DFT results

[GGA-PBEsol] CdZnSe2 [P3m1]: theoretical density = 5.511 g cm⁻³, mean NN distance = 2.495 Å, a-axis length = 4.131 Å, lattice parameter c = 6.843 Å, ⟨d⟩ from the Se site to its 4 NNs = 2.545 Å